* a shorted capacitor of wurtzite AlN (0001) on Pt(111) and under Ti-ended TiN(111), 8 cation planes thick, fcc Pt and rock-salt TiN strained to fit the film, abrupt single-domain model: PBEsol with a finer k-mesh on r2SCAN+rVV10 geometries (remark: not checked against measurements; an electrode reconstructed) energy difference between polarization states (up minus down) 3.21 J/m^2
* bare 4H-SiC(11-20), C atom (bonded to 3 H and C; one of 2 alike) of intact adsorbed acetylacetone (enol), at a coverage of 0.93/nm²: HSE06 ΔSCF on r2SCAN+rVV10 geometries (remark: at best metastable, as a reacted form is lower) BE(C 1s) relative to E_vac of the surface prior to adsorption (single-line experimental calibration) 289.49 eV, C 1s binding energy shift relative to the substrate peak 1.59 eV
* Ga2O3 (amorphous), O atom (bonded to 3 Ga; 2.83 Å from the defect) at an O vacancy holding one H (charge +1; as H on metal; the missing O was bonded to 3 Ga; nearest metals Ga at 1.8 Å, Ga at 2.1 Å, Ga at 2.4 Å, Ga at 3.2 Å and Ga at 3.5 Å): LAK on r2SCAN geometries (remark: such values missed their lab check; a learned potential made the glass) NQCC C_Q for ¹⁷O 3.97 MHz
* zincblende zinc monoselenide, scandium substituting for zinc (Sc(Zn)), ground-state configuration in each charge state: r²SCAN (remark: not checked against measurements) ΔV_rel (q = +1, EF = EV) 14.8 Å³, relaxation volume of the defect with charge +1, electron chemical potential at the CBM 25.3 Å³, strain derivative of the defect formation energy, dE_f/dε, for biaxial tension in the (001) plane, q = +1, EF at the VBM -50 meV/%, rate of change of formation energy with axial tensile strain, stress applied along [110] only, charge +1, electron chemical potential at the valence band maximum -25 meV/%
* fluorite calcium difluoride, missing fluorine atom paired with sodium substituting for calcium (V(F)–Na(Ca)), ground-state configuration in each charge state: HSE (remark: not checked against measurements) (+/0) defect level above the top of the valence band 0.74 eV, pressure coefficient of the (+1/0) transition level relative to the valence band maximum -11 meV/GPa, pressure coefficient of the depth of the (+1/0) charge transition level below the conduction band edge 87 meV/GPa
* titanium monosilicide [Pnma], randomly located silicon vacancy defects (V_Si), 12.0 per 100 lattice sites, i.e. 24% of the Si sublattice, ferromagnetic initialization: r2SCAN on PBEsol geometries (remark: some moments ended antiparallel, which may not be the lowest order; the lattice partly rebuilt itself on relaxing; a cell changed shape, which a film might not allow; not fully relaxed; this functional tends to overestimate metals' moments; relaxed without spin) magnetic moment magnitude averaged over atoms 0.09 Bohr magnetons, highest absolute value of the atom-resolved magnetic moments mi 0.90 Bohr magnetons
* cubic Y2O3 [Ia-3], N on O's site next to N on O's site, charge +2, spin 1, about C2 symmetry, nucleus: O with 4 Y at 2.28 to 2.32 Å, 2.92 Å from the atom with the most spin, mean of 2 alike: r2SCAN on HSE06 geometries ¹⁷O quadrupole coupling constant -0.97 MHz, site spin magnetisation (Voronoi-cell integration) 0.017 electrons
* (101)-oriented alpha-cristobalite SiO2 with a silanol number of 4.9 OH/nm2 (all single silanols), reaction O-GeH3* + H2O → O-GeH2(OH)* + H2 (co-reactant's ligand exchange; following O-H* + Ge2H6 → O-GeH3* + GeH4; the grafted Ge is bonded to one O of the surface; GeH3 = germyl), simulation cell of area 1.63 nm²: transition-state theory on RPBE//r2SCAN+rVV10 (remark: r2SCAN+rVV10 missed its lab check on barriers) log10 of the first-order rate constant in s⁻¹ for barrier crossing from the adsorbed state at 300 °C -5.0, log10 of the first-order rate constant in s⁻¹ for barrier crossing from the adsorbed state at 400 °C -2.8